| Compound | System | Method | Remark | Stable charge across the gap of amorphous InGaZn4O7 [e] |
|---|---|---|---|---|
| indium interstitial near the heterointerface of an amorphous HfO2 film on amorphous InGaZn4O7 | 0.4 Å deep in the amorphous HfO2 measured from interface #1, number of O bonds 4 for charge +3 e and 3 for charge +1 e | HISS | one site in one model; shallow levels aren't counted; includes a wider rearrangement of the stack; its depth differs with its charge | 3 |